First-principles data

Q: What does HSE06 hybrid DFT give for a regular Si atom (as a self-trapping site) near the interface of SiO2 on the polar faces of 4H-SiC (model 3) (2.6 Å into the amorphous SiO2 from interface 1, the Si face, (0001), of 4H-SiC against SiO2, at a site bonded to 4 O) (remark: one site in one model; this method missed its lab check)?
A: The isotropic Si-29 hyperfine coupling constant of the atom with the largest spin density, charge state -1 is -1186.1 MHz.

Q: What does HSE06 hybrid DFT give for an O vacancy near the interface of HfO2/SiO2 on Si0.75Ge0.25(001) strained to Si (2.5 Å into the amorphous SiO2 from interface 1, the upper (001) face of Si0.75Ge0.25 against SiO2, at a site bonded to 2 Si) (remark: one site in one model; this method missed its lab check)?
A: The isotropic Si-29 hyperfine coupling constant of the atom with the largest spin density, charge state +1 is -1175.9 MHz.